1. B3 aluminum monophosphide, +1% (001) biaxial strain, out-of-plane dimension fixed: PBE+D3 hole effective mass (harmonic mean over directions) 0.346 m_e, energy difference ΔE with respect to the unstrained lattice 2.397 meV atom⁻¹, average in-plane stress (tensile positive) 1.839 GPa
2. 2H-carborundum (P6_3mc), +1% (10-10) biaxial strain: GFN1-xTB (tight binding) calculated smallest direct gap 4.130 eV [experiment: unstrained SiC (cubic, F-43m): smallest direct gap 6.0 eV (300 K)]